Simulation summary

TASK gives an interstitial H defect in the near-interface region of a SiO₂/4H-SiC(11̄00) stack (0.1 Å into the 4H-SiC from interface 1, bonded to 1 O at charge +1, bonded to 1 O at charge -1) (remark: one site in one model; shallow levels aren't counted; the H stays a proton, with its electrons on the stack's own atoms; its depth differs with its charge) a stable charge state at the VBM of 4H-SiC of 1 e and a lowest-formation-energy charge state at the 4H-SiC conduction band minimum of -1 e.